Hf3Ti2S4Se6, 2D sheet by DFT-LDA -> E_vac − E_VBM 5.88 eV
CuAgBiF8 [Cm, no. 8] by rev-vdW-DF2 -> net magnetic moment μ 0.09 μB/atom
Hg2ZnTe3(010) surface [Cc, no. 9], d_slab = 20.3 Å by N12 -> E_vac − E_VBM 4.66 eV
Nb2RuTe4, (110) film, about 11 Å thick (on the ordered crystal's own axes) by GGA-PBEsol -> electronic DOS in a window of about ±0.2 eV centered on the Fermi energy 0.522 states/eV per atom